Simulation summary

When tetrakis(dimethylamido)hafnium adsorbed on a full inhibitor layer of aniline (bound by aniline → C6H6N* + H*; 1.7 per nm²), less one molecule per cell, on bare amorphous HfO2 (1.19 nm² cell) is calculated with r2SCAN+rVV10 (remark: not checked against measurements; one patch of a glass that a learned potential made; the reference layer relaxed to a lower form), the molecular adsorption energy (negative if bound) is -3.23 eV.
We ran transition-state theory on rev-vdW-DF2//r2SCAN+rVV10 on bis(hexafluoroacetylacetonato)copper adsorbed on a full inhibitor layer of aniline (bound by aniline → C6H6N* + ½ H2; 5.4 per nm²), less one molecule per cell, on bare Cu(111) surface (1.48 nm² surface unit cell, gas-phase pressure of 10 Pa) (remark: not checked against measurements; crowded by its periodic images; with estimated vibrations) and found that its base-10 logarithm of the equilibrium fractional coverage of the intact adsorbate at 250 °C, without reactions is -6.8.
When the reaction HfCp(NMe2)3 → C11H22HfN3* + H* (by C-H scission; HfCp(NMe2)3 = (cyclopentadienyl)tris(dimethylamido)hafnium) at a full inhibitor layer of (dimethylamino)dimethyl(octyl)silane (bound by SiMe2(nOct)(NMe2) → SiC11H26N* + CH3*; 1.3 per nm²) on bare W(110) surface (simulation cell cross-section 1.48 nm²) is calculated with r2SCAN+rVV10 (remark: an unconfirmed saddle), the atoms-in-molecules (AIM) charge of the reacting W atom at the transition state is 0.25 e, the atoms-in-molecules (AIM) charge of the reacting C atom at the transition state is 0.24 e and the atoms-in-molecules (AIM) charge of the reacting H atom at the transition state is -0.23 e.
We ran HSE06-D3(BJ)//r2SCAN+rVV10 on the reaction Ru(acac)2* + H2 → RuH(acac)* + Hacac on amorphous Si3N4 with 4.3 NH2 and 4.3 NH per nm², carrying the product of N-H* + Ru(acac)3 → N-Ru(acac)2* + Hacac (simulation cell cross-section 2.33 nm²) (remark: not checked against measurements; its edge-sharing tetrahedra may be unusually reactive; one patch of a glass that a learned potential made; the slab has a lower form) and found that its ΔEr for forming the adsorbed products from the non-interacting reactants is 0.59 eV, its energy of the separated products relative to the separated reactants is 1.50 eV and its by-product desorption energy is 0.91 eV.
We ran r2SCAN+rVV10 on H2 adsorbed on amorphous MoO3 with 4.1 OH per nm² (a model of molybdenum's native oxide), carrying the product of O-H* + Ru(EtCp)2 → O-Ru(EtCp)* + EtCpH (simulation cell cross-section 1.46 nm²) (remark: one patch of a glass that a learned potential made; the reference surface relaxed to a lower form) and found that its minimum interatomic distance between H of the adsorbed molecule and O of the substrate surface is 2.86 Å and its net molecular charge in the adsorbed state (Bader partitioning) is 0.01 e.
We ran transition-state theory on rev-vdW-DF2//r2SCAN+rVV10 on MoCl5 adsorbed on a full inhibitor layer of octylphosphonic acid (bound by OctPO3H2 + OH* → PC8H18O3* + H2O; 4.1 per nm²) on a-SiO2 (4.1 OH/nm²) (1.45 nm² surface unit cell, gas-phase pressure of 10 Pa) (remark: not checked against measurements; one patch of a glass that a learned potential made; the slab has a lower form; with estimated vibrations) and found that its base-10 logarithm of the equilibrium fractional coverage of the intact adsorbate at 400 °C, without reactions is -9.8.
We ran HSE06-D3(BJ)//r2SCAN+rVV10 on the reaction Mo(NtBu)2(NMe2)* + H2 → MoH(NtBu)(NHtBu)(NMe2)* on hydroxylated monoclinic ZrO2(-111), with 4.5 bridging OH per nm², carrying the product of O-H* + Mo(NtBu)2(NMe2)2 → O-Mo(NtBu)2(NMe2)* + HNMe2 (simulation cell cross-section 1.33 nm²) (remark: not checked against measurements) and found that its activation barrier from the adsorbed state is 1.70 eV, its ΔETS (vs. separated reactants) is 1.58 eV and its ΔEr for forming the adsorbed products from the non-interacting reactants is 0.11 eV.
We ran transition-state theory on r2SCAN+rVV10 on tricarbonyl(trimethylenemethane)ruthenium adsorbed on a full inhibitor layer of octylphosphonic acid (bound by OctPO3H2 → PC8H18O3* + ½ H2; 5.7 per nm²), less one molecule per cell, on bare Ru(0001) surface (1.57 nm² surface unit cell, gas-phase pressure of 10 Pa) (remark: not checked against measurements; the reference layer relaxed to a lower form; with estimated vibrations) and found that its base-10 logarithm of the equilibrium fractional coverage of the intact adsorbate at 250 °C, without reactions is -8.9.